Computed values

| compound | space group | theory | remark | result |
|---|---|---|---|---|
| Al8Cu4Rh3Co | #44 | PET-OMat-S (machine-learned potential) | - | isotropic shear modulus μ (Hill approximation) 79.49 GPa; isotropic Young's modulus in the Voigt–Reuss–Hill (VRH) scheme 202.3 GPa; frequency of the highest optical mode at Γ in the computed cell 493.7 cm⁻¹; ΔE_mix vs. Cmme RhCuAl2 and Cmme CoCuAl2 3.207 meV/atom; Poisson's ratio (Hill) 0.273; longitudinal acoustic velocity (polycrystalline average) 6.236 km s⁻¹ |
| Nb3Ti5C8 | R3m | MACE-MPA-0 (machine-learned potential) | - | isotropic shear modulus μ (Hill approximation) 193.2 GPa; isotropic Young's modulus in the Voigt–Reuss–Hill (VRH) scheme 473.3 GPa; elastic modulus C11 529.7 GPa; elastic modulus C12 149.5 GPa; elastic modulus C13 177.7 GPa; elastic modulus C33 512.8 GPa |
| CaMgAuAl | C2/m | MACE-MPA-0 (machine-learned potential) | - | isotropic shear modulus μ (Hill approximation) 27.90 GPa; isotropic Young's modulus in the Voigt–Reuss–Hill (VRH) scheme 70.99 GPa; Poisson's ratio (Hill) 0.272; longitudinal acoustic velocity (polycrystalline average) 4.063 km s⁻¹; shear sound speed (polycrystalline) 2.273 km s⁻¹; Debye temperature derived from elastic moduli 268.1 K |
| AgPd5Cd2 | I4/mmm | SevenNet-l3i5 (machine-learned potential) | - | isotropic shear modulus μ (Hill approximation) 37.56 GPa; isotropic Young's modulus in the Voigt–Reuss–Hill (VRH) scheme 102.6 GPa; frequency of the highest optical mode at Γ in the computed cell 183.4 cm⁻¹; Poisson's ratio (Hill) 0.366; longitudinal acoustic velocity (polycrystalline average) 4.075 km s⁻¹; shear sound speed (polycrystalline) 1.872 km s⁻¹ |
| IrNi2V3 | #12 | SevenNet-0 (machine-learned potential) | - | isotropic shear modulus μ (Hill approximation) 48.50 GPa; isotropic Young's modulus in the Voigt–Reuss–Hill (VRH) scheme 132.5 GPa; frequency of the highest optical mode at Γ in the computed cell 209.8 cm⁻¹; ΔE_mix vs. P4/mmm VIr and P4/mmm VNi 11.39 meV/atom; Poisson's ratio (Hill) 0.366; longitudinal acoustic velocity (polycrystalline average) 4.746 km s⁻¹ |
| FeCo4Ni3 | R3m | MACE-MPA-0 (machine-learned potential) | - | isotropic shear modulus μ (Hill approximation) 88.13 GPa; isotropic Young's modulus in the Voigt–Reuss–Hill (VRH) scheme 229.0 GPa; elastic modulus C11 339.4 GPa; elastic modulus C12 130.5 GPa; elastic modulus C13 99.65 GPa; elastic modulus C33 370.5 GPa |
| Ga3In2AsSb4 | #160 | PET-MAD-S 1.6 (machine-learned potential) | - | isotropic shear modulus μ (Hill approximation) 26.37 GPa; isotropic Young's modulus in the Voigt–Reuss–Hill (VRH) scheme 66.79 GPa; Poisson's ratio (Hill) 0.266; calculated Vickers hardness (empirical relation) 3.983 GPa; longitudinal acoustic velocity (polycrystalline average) 3.866 km s⁻¹; shear sound speed (polycrystalline) 2.182 km s⁻¹ |
| Cd3MgBa4 | #229 | PET-OMat-S (machine-learned potential) | - | isotropic shear modulus μ (Hill approximation) 12.15 GPa; isotropic Young's modulus in the Voigt–Reuss–Hill (VRH) scheme 29.68 GPa; frequency of the highest optical mode at Γ in the computed cell 143.4 cm⁻¹; ΔE_mix vs. Pmma BaMg and Pmma BaCd 4.753 meV/atom; Poisson's ratio (Hill) 0.221; longitudinal acoustic velocity (polycrystalline average) 2.666 km s⁻¹ |
| KZrO3 | C2/m | GGA-PBEsol | - | isotropic shear modulus μ (Hill approximation) 43.11 GPa; isotropic Young's modulus in the Voigt–Reuss–Hill (VRH) scheme 113.8 GPa; frequency of the highest optical mode at Γ in the computed cell 969.5 cm⁻¹; Poisson's ratio (Hill) 0.319; longitudinal acoustic velocity (polycrystalline average) 6.261 km s⁻¹; shear sound speed (polycrystalline) 3.226 km s⁻¹ |
| Zr4Al | I4/m | MACE-MPA-0 (machine-learned potential) | - | isotropic shear modulus μ (Hill approximation) 35.17 GPa; isotropic Young's modulus in the Voigt–Reuss–Hill (VRH) scheme 94.68 GPa; elastic modulus C11 131.9 GPa; elastic modulus C12 72.47 GPa; elastic modulus C13 98.60 GPa; elastic modulus C33 125.1 GPa |
| Co6Ti7 | #166 | MEAM (force field) | - | isotropic shear modulus μ (Hill approximation) 82.30 GPa; isotropic Young's modulus in the Voigt–Reuss–Hill (VRH) scheme 211.3 GPa; elastic modulus C11 315.7 GPa; elastic modulus C12 123.1 GPa; elastic modulus C13 81.70 GPa; elastic modulus C33 270.1 GPa |
| Pd4Cr | #87 | MACE-MPA-0 (machine-learned potential) | not the ground state | isotropic shear modulus μ (Hill approximation) 56.02 GPa; isotropic Young's modulus in the Voigt–Reuss–Hill (VRH) scheme 149.5 GPa; elastic modulus C11 213.7 GPa; elastic modulus C12 110.7 GPa; elastic modulus C13 130.9 GPa; elastic modulus C33 182.7 GPa |